DFT results

When B substituting for Si at the Σ9 (221)[1-10] symmetric tilt grain boundary in fluorite CoSi2 (one solute atom per 1.27 nm²) is calculated with DFT (PBEsol) (remark: not checked against measurements), the E_seg at the most stable segregation site, relative to a substitutional site in bulk CoSi₂ (negative if bound) is -1.19 eV.